At the HSE06-D3(BJ)//r2SCAN+rVV10 level, the etch step *OH + *OH → *O + H2O(g) (H2O forming from OH and a neighbouring OH; once the site has reacted with 2 HCl) on bare (100) surface of MgO (1.41 nm² surface cell) shows a calculated post-step slab gap (thin slab, incl. surface states, free of gaseous products) of 3.91 eV, an E_HOMO of the reacted slab (E_vac = 0, any gas product removed) of -6.50 eV and a lowest unoccupied eigenvalue of the reacted slab, referenced to the vacuum level, with no gas-phase products present of -2.59 eV.
At the HSE06-D3(BJ)//r2SCAN+rVV10 level, the etch step (*Si)(*SiH)2SiH + HF(g) + H2O(g) → (*SiH)2SiHF + *SiH + H2O(g) (HF breaking the Si-Si back bond, with H2O as the proton's relay) on Si(110) with a single hydrogen atom chemisorbed on each first-layer silicon atom (1.25 nm² surface cell) (remark: its k-points omit Γ, so the gap may be too wide) shows a calculated gap between the highest occupied and lowest unoccupied levels of the thin slab before reaction, including surface states of 2.51 eV, an energy of the highest occupied state of the initial slab, referenced to vacuum of -5.54 eV, a vacuum-aligned LUMO level of the starting slab of -3.03 eV, a calculated post-step slab gap (thin slab, incl. surface states, free of gaseous products) of 2.54 eV, an E_HOMO of the reacted slab (E_vac = 0, any gas product removed) of -5.68 eV and a lowest unoccupied eigenvalue of the reacted slab, referenced to the vacuum level, with no gas-phase products present of -3.14 eV.
According to HSE06-D3(BJ)//r2SCAN+rVV10, the etch step (*N)2SiF2 + CH3F(g) → (*N)SiF3 + *N(CH3) (CH3F breaking the Si-N back bond; once the site has reacted with 1 HF) on amorphous Si3N4 with 4.3 F and 4.3 NH per nm² (at the Si that starts bonded to F at 1.58, F at 1.58, N at 1.72 and N at 1.74 Å, whose 1.72 Å bond breaks, 1.16 nm² cell) (remark: its edge-sharing tetrahedra may be unusually reactive; one patch of a glass that a learned potential made; one site of one small amorphous model; the surface is metastable, as it has a lower form) has a calculated E_gap (thin slab, incl. surface states, products adsorbed) of 5.07 eV.
According to HSE06-D3(BJ)//r2SCAN+rVV10, the etch step (*O)3SiF + CHF3(g) → (*O)2SiF2 + *OCHF2 (CHF3 breaking the Si-O back bond) on α-cristobalite SiO2(101) with 4.9 single silanols per nm² (1.63 nm² cell) has a calculated gap between the highest occupied and lowest unoccupied levels of the thin slab before reaction, including surface states of 7.76 eV, an energy of the highest occupied state of the initial slab, referenced to vacuum of -9.13 eV, a vacuum-aligned LUMO level of the starting slab of -1.37 eV, a calculated band gap of the thin slab at the transition state, including surface states of 3.74 eV and a calculated E_gap (thin slab, incl. surface states, products adsorbed) of 7.71 eV.
According to r2SCAN+rVV10, the etch step (*NH)2(*O)SiF + HF(g) → (*NH)2SiF2 + *OH (HF breaking the Si-O back bond) on amorphous Si2N2O with NH2, OH and NH surface densities of 1.7, 3.4 and 3.4 nm⁻², respectively (Si site with initial bond lengths Si–F 1.59 Å, Si–O 1.64 Å, Si–N 1.69 and 1.71 Å, 1.64 Å bond cleaved, 1.18 nm² cell) (remark: its edge-sharing tetrahedra may be unusually reactive; one patch of a glass that a learned potential made; one site of one small amorphous model; the surface is metastable, as it has a lower form) has a calculated E_gap (thin slab, incl. surface states, products adsorbed) of 4.46 eV.
At the r2SCAN+rVV10 level, the etch step (*Ge)(*GeH)2GeH + H2O(g) → (*Ge)(*GeH)GeH(OH) + *GeH2 (H2O breaking the Ge-Ge chain bond) on Ge(110) with a single hydrogen atom chemisorbed on each first-layer germanium atom (1.36 nm² surface cell) (remark: its k-points omit Γ, so the gap may be too wide) shows a calculated gap between the highest occupied and lowest unoccupied levels of the thin slab before reaction, including surface states of 2.13 eV, a calculated band gap of the thin slab at the transition state, including surface states of 2.03 eV and a calculated E_gap (thin slab, incl. surface states, products adsorbed) of 2.09 eV.
At the HSE06-D3(BJ)//r2SCAN+rVV10 level, the reaction H2O → OH* + H* (dissociative adsorption) on bare a-InGaZnO4 (1.16 nm² supercell) (remark: one patch of a glass that a learned potential made) shows a calculated gap between the highest occupied and lowest unoccupied levels of the unreacted thin slab (surface states included) of 2.99 eV, an energy of the slab's highest occupied state with respect to vacuum prior to reaction of -8.03 eV, an E_LUMO − E_vac of the slab before reaction of -5.04 eV, a calculated thin-slab band gap including surface states at the transition state of 3.06 eV and a calculated energy gap of the thin slab including surface states with the products bound to the surface of 2.96 eV.
According to HSE06-D3(BJ)//r2SCAN+rVV10, the etch step *AlF2 + HF(g) → *AlF2-F + H (on 1 N) (HF splitting its H-F bond) on AlN(0001), with three F for every four top Al atoms (1.00 nm² cell) (remark: one edge is a state of the slab's back; the polar slab has an unscreened field) has a calculated gap between the highest occupied and lowest unoccupied levels of the thin slab before reaction, including surface states of 3.95 eV, an energy of the highest occupied state of the initial slab, referenced to vacuum of -9.03 eV, a vacuum-aligned LUMO level of the starting slab of -5.08 eV and a calculated band gap of the thin slab at the transition state, including surface states of 3.90 eV.
According to HSE06-D3(BJ)//r2SCAN+rVV10, the reaction OH* → O* + H* (decomposition of an adsorbed fragment; the group's H moves to a surface N atom that is three or more bonds from its site, and its O atom bonds to a surface Ga atom that is two bonds from its site) at two bonded surface atoms (Ga-OH and N-H) on otherwise clean GaN(11-20) (1.14 nm² supercell) (remark: its k-points omit Γ, so the gap may be too wide) has a calculated gap between the highest occupied and lowest unoccupied levels of the unreacted thin slab (surface states included) of 3.60 eV, an energy of the slab's highest occupied state with respect to vacuum prior to reaction of -6.60 eV, an E_LUMO − E_vac of the slab before reaction of -3.00 eV, a calculated thin-slab band gap including surface states at the transition state of 3.52 eV and a calculated energy gap of the thin slab including surface states with the products bound to the surface of 3.56 eV.
According to HSE06-D3(BJ)//r2SCAN+rVV10, the etch step (*Si)SiH3 + *Ge-H → *Si + *Ge + SiH4(g) (SiH4 leaving, with a neighbour's H; once the site has reacted with 2 H2) on Si0.5Ge0.5(100)-(2×1):H (one H per dimer atom) (1.22 nm² cell, at the silicon atom that initially has bonds of 1.48, 1.48 and 1.49 Å to hydrogen and 2.35 Å to silicon and loses the 2.35 Å bond) (remark: its k-points omit Γ, so the gap may be too wide; may include the relief of strain in an etched pit; one random arrangement of the alloy) has a calculated post-step slab gap (thin slab, incl. surface states, free of gaseous products) of 1.00 eV, an E_HOMO of the reacted slab (E_vac = 0, any gas product removed) of -5.34 eV and a lowest unoccupied eigenvalue of the reacted slab, referenced to the vacuum level, with no gas-phase products present of -4.34 eV.
According to HSE06-D3(BJ)//r2SCAN+rVV10, the etch step CH3Cl(g) → CH3 (on 1 O) + Cl (on 2 In) (CH3Cl breaking its C-Cl bond) on clean (111) face of In2O3 in the bixbyite structure (1.78 nm² surface cell) has a calculated gap between the highest occupied and lowest unoccupied levels of the thin slab before reaction, including surface states of 2.35 eV, an energy of the highest occupied state of the initial slab, referenced to vacuum of -7.22 eV, a vacuum-aligned LUMO level of the starting slab of -4.87 eV, a calculated band gap of the thin slab at the transition state, including surface states of 2.39 eV and a calculated E_gap (thin slab, incl. surface states, products adsorbed) of 2.29 eV.
According to HSE06-D3(BJ)//r2SCAN+rVV10, the etch step *Zr + *OH + HCl(g) → *Zr-Cl + H2O(g) (HCl turning OH into H2O) on hydroxylated monoclinic ZrO2(001), with 7.5 bridging OH per nm² (1.07 nm² surface cell) has a calculated gap between the highest occupied and lowest unoccupied levels of the thin slab before reaction, including surface states of 5.52 eV, an energy of the highest occupied state of the initial slab, referenced to vacuum of -7.86 eV, a vacuum-aligned LUMO level of the starting slab of -2.35 eV, a calculated post-step slab gap (thin slab, incl. surface states, free of gaseous products) of 4.80 eV, an E_HOMO of the reacted slab (E_vac = 0, any gas product removed) of -7.65 eV and a lowest unoccupied eigenvalue of the reacted slab, referenced to the vacuum level, with no gas-phase products present of -2.86 eV.
At the r2SCAN+rVV10 level, the reaction S (adatom) + Ge (top layer) → S (top layer) + Ge (adatom) (incorporation of an adatom) on clean Si(001)-2×1, with its top layer of Ge (2.36 nm² supercell) (remark: its k-points omit Γ, so the gap may be too wide) shows a calculated gap of the thin slab with its surface states (with S as an adatom) of 0.73 eV and a calculated gap of the thin slab with its surface states (with S in the top layer, and the Ge atom that it displaced as an adatom nearby) of 0.72 eV.